| Formula | System | Method | Remark | Core-level Si 2p3/2 binding energy (from the vacuum level of the adsorbate-free surface, calibrated to one measured line) [eV] | Core-level Si 2p3/2 binding-energy shift (relative to the substrate's own line) [eV] |
|---|---|---|---|---|---|
| bare Si(111), with adatoms and rest atoms (2×2) | surface Si atom (bonded to 4 Si, and to O of the adsorbate; level with the adsorbate-free surface's top heavy atom) beside intact adsorbed MeOH, coverage 0.65 per nm² | PBEsol ΔSCF on r2SCAN+rVV10 geometries | the real surface's full reconstruction is left out | 105.25 | 1.03 |
| adsorbate-free 4H-SiC(11-20) surface | surface Si atom (bonded to 3 C, and to O of the adsorbate; level with the adsorbate-free surface's top heavy atom; one of 2 alike) beside reacted acetylacetone (enol) (split into C5H7O2 (on C and Si) and H (on C)), at a coverage of 0.93/nm² | HSE06 ΔSCF on r2SCAN+rVV10 geometries | other products may be lower | 105.46 | -0.11 |